{"formula": "a free-standing (011) film of 12 cation layers cut from polar orthorhombic (Pca21) HfO2", "case": "polar axis c, bare", "xc": "r²SCAN+rVV10", "remark": "not checked against measurements; it may have no barrier to the lower form; only metastable", "average net cation charge from Bader analysis in cation layer 7, counted from the face with positive bound charge [e]": 2.66, "average net cation charge from Bader analysis in cation layer 8, counted from the face with positive bound charge [e]": 2.66, "average net cation charge from Bader analysis in cation layer 9, counted from the face with positive bound charge [e]": 2.66, "average net cation charge from Bader analysis in cation layer 10, counted from the face with positive bound charge [e]": 2.66, "average net cation charge from Bader analysis in cation layer 11, counted from the face with positive bound charge [e]": 2.64, "average net cation charge from Bader analysis in cation layer 12, counted from the face with positive bound charge [e]": 2.60}
{"formula": "freestanding (101)-oriented Hf0.5Zr0.5O2 thin film 8 cation layers thick, cut from the ferroelectric orthorhombic Pca2_1 phase", "case": "polarization along the c axis, alternating Hf/Zr layers, per 37 Å² surface cell: 1 adsorbed H2O per side, 1 H⁺ moved from the positive to the negative side", "xc": "r²SCAN+rVV10", "remark": "not checked against measurements", "average net cation charge from Bader analysis in cation layer 7, counted from the face with positive bound charge [e]": 2.68, "average net cation charge from Bader analysis in cation layer 8, counted from the face with positive bound charge [e]": 2.64}
{"formula": "freestanding (011)-oriented ZrO2 thin film 8 cation layers thick, cut from the ferroelectric orthorhombic Pca2_1 phase", "case": "slab at +1.5% equibiaxial strain, polar axis along [001], coverage of 1 OH⁻ (positive face) and 1 H⁺ (negative face) per 39 Å²", "xc": "r²SCAN+rVV10", "remark": "not checked against measurements", "average net cation charge from Bader analysis in cation layer 7, counted from the face with positive bound charge [e]": 2.69, "average net cation charge from Bader analysis in cation layer 8, counted from the face with positive bound charge [e]": 2.62}